Calculated properties

Compound	Symmetry	System	Theory	Remark	Result
MgZn2SSeTe	P1	-	rMS-RPBEl	doubtful: it includes the strain energy of another functional's geometry	mixing energy relative to Zn3SSeTe and Mg3SSeTe in the Cm structure 20.00 meV per atom
HgMgTe2	#31	P = 2 GPa	DD-PBE0	-	calculated energy gap 1.42 eV
Al2AsGaInP3	#8	-	GGA-PBEsol	-	static dielectric constant κ 12.3
Al4AsP2Sb	#160	P = 8 GPa	r²SCAN	-	lowest q = 0 optical phonon frequency ν_opt (minus sign if imaginary) 45.92 1/cm; direction-averaged lattice contribution to the thermal conductivity at room temperature 24.25 W/m-K; in-plane (⊥ c) lattice thermal conductivity at room temperature 30.87 W/m-K; directionally averaged lattice thermal conductivity at room temperature without isotope scattering 24.43 W/m-K
TiV2CN2	P3m1	-	HSE	-	second-order elastic constant C33 890.3 GPa; second-order elastic constant C44 173.8 GPa; max. atomic spin moment ms 0.795 μ_B; Poisson's ratio νH in the Hill approximation 0.224; longitudinal sound velocity vl (polycrystalline) 10.09 km/s; vt (polycrystal) 6.015 km/s
CuKTe	#63	-	N12	-	one-third of the trace of the high-frequency dielectric tensor 3.797; zero-frequency electronic refractive index (directional average) 1.949
Ga2Te5	#87	-	PET-OMAD-S (machine-learned potential)	-	Hill shear modulus 22.65 GPa; modulus of elasticity (Hill average) 50.87 GPa; second-order elastic constant C11 52.63 GPa; second-order elastic constant C12 6.31 GPa; second-order elastic constant C13 5.27 GPa; second-order elastic constant C33 64.22 GPa
AlAs2BaO8	#164	-	DFT-LDA	-	density of states N(E) averaged over approximately EF ± 0.4 eV 0.554 states/eV per atom
In2LaPdSi	#44	-	MACE-MPA-0 (machine-learned potential)	-	E_f -0.53 eV atom⁻¹
Mn2W	#12	-	PET-OMat-S (machine-learned potential)	-	lowest q = 0 optical phonon frequency ν_opt (minus sign if imaginary) 121.6 1/cm
GaAl4N2P3	I-4m2	-3.6% biaxial strain in the (001) plane	GGA-PBEsol	without LO-TO splitting	highest-frequency Γ mode without LO–TO splitting 593 1/cm
Ca2N2S	#15	-	HSE	doubtful	calculated energy gap 0.21 eV
Ge2Ru2ScSr	#99	-	PET-OMAD-S (machine-learned potential)	-	mean atomic volume 20.5 Å³ per atom
Mg5O6Zn	#155	ε_biax = -0.5% in the (0001) plane	r²SCAN	-	elastic strain energy 0.542 meV per atom; average in-plane normal stress (+ tensile, − compressive) -1.412 GPa
F6NbZn	#149	P = 10 GPa	SevenNet-l3i5 (machine-learned potential)	-	mean atomic volume 11.9 Å³ per atom
HgZn3Se2Te2	R3m	+2% uniaxial strain along [1-100], other dimensions held	Stillinger-Weber (force field)	without LO-TO splitting	highest-frequency Γ mode without LO–TO splitting 305 1/cm
InGaN2	R-3m	at 1.5 GPa	GGA-PBEsol	-	lowest q = 0 optical phonon frequency ν_opt (minus sign if imaginary) 129.3 1/cm; direction-averaged lattice contribution to the thermal conductivity at room temperature 6.003 W/m-K; in-plane (⊥ c) lattice thermal conductivity at room temperature 5.529 W/m-K; lattice thermal conductivity κL along c at room temperature 6.952 W/m-K; directionally averaged lattice thermal conductivity at room temperature without isotope scattering 6.015 W/m-K
Te6TiZr2	#12	-	r2SCAN+rVV10	-	E_f -0.97 eV atom⁻¹
IrPtTi	#194	-	optB88-vdW	doubtful: it includes the strain energy of another functional's geometry	E_f -0.78 eV atom⁻¹
S2Ti	#141	-	HSE	doubtful	calculated direct gap Eg,dir 0.531 eV
AuInIrZr	#216	-	optB88-vdW	-	mean atomic volume 18.8 Å³ per atom
Ti4InGa	C2/m	-	GGA-PBEsol	-	a 9.751 Å; cell parameter along the b axis 3.012 Å; unit-cell parameter c 7.401 Å; ρ 6.204 g/cc; mean NN distance 2.774 Å; conventional unit-cell parameter β 112.2 degrees
AgNNi3	#221	(001)-plane biaxial strain: +3%, cell clamped out of plane	HSE	-	net magnetization 0.28 μ_B/atom
Rh4NiAu	P4/mmm	-	r²SCAN	-	density of states N(E) averaged over approximately EF ± 0.2 eV 1.516 states/eV per atom; Hill shear modulus 99.46 GPa; modulus of elasticity (Hill average) 261.8 GPa; second-order elastic constant C11 393.4 GPa; second-order elastic constant C12 145.8 GPa; second-order elastic constant C13 191.6 GPa